First-principles data

Crystal, Symmetry, Functional, Unscreened Drude plasma frequency ħω_p [eV], Minimum Drude plasma frequency over polarization directions [eV], Lowest bulk plasmon energy [eV], −ε1/ε2 at 633 nm, Opaque-surface solar absorptance α_sol [%], Luminous transmittance T_lum for a 10 nm thin film [%]
Zr2PtAl, "Amm2, #38", r²SCAN, 3.68, 2.97, 14.82, 0.19, 43, 28